Simulation summary

crystal & space group & system & method & work function [eV] \\
\hline
Al$_5$Ni$_2$TaTi$_2$ (1 0 0) surface & P4/mbm & t$_{film}$ = 4.3 Å & hybrid DFT (HSE06) & 4.0 \\
Ti3Co & Imm2 & (100) surface, 7.1 Å film & hybrid DFT (HSE06) & 3.6 \\
AlN$_3$Sc$_2$ & - & (100) thin film, approx. thickness: 11 Å, orientation: {211} (parent cubic basis), substitution: Ga for outermost Sc & DFT (r2SCAN) & 4.7 \\
PdRu$_4$Si$_5$ (1 1 0) surface & P4/mmm & t$_{film}$ = 8.3 Å & DFT (PBEsol) & 5.0 \\
Al$_3$MoTi$_2$ (1 0 0) surface & Cmmm & t$_{film}$ = 4.1 Å & DFT (r2SCAN) & 4.3 \\
Ti5Ru & P4/mmm & (110) surface, 8.5 Å film & DFT (PBEsol) & 4.2 \\
LaO$_2$TeY (1 0 0) surface & I4mm & t$_{film}$ = 6.0 Å & DFT (PBEsol) & 3.3 \\
PtSrZn (1 0 0) surface & P4/nmm & t$_{film}$ = 10.8 Å & GAM & 3.1 \\